Simulation summary

[r2SCAN+D3(BJ)] B5P2AsBi2 in C2: orientationally averaged electronic relative permittivity ε_r,∞ = 11.91, mean long-wavelength refractive index = 3.450